Calculated properties

GIPAW in r2SCAN-L, on the structure from r2SCAN run on Cs2P2S6 (Immm) finished: ³¹P NMR shift = 48 ppm, greatest NMR chemical shielding span of phosphorus-31 = 528 ppm
GIPAW in r2SCAN-L, on the structure from r2SCAN run on CuPS3 (P42/mnm) finished: ³¹P NMR shift = 61 ppm, greatest NMR chemical shielding span of phosphorus-31 = 361 ppm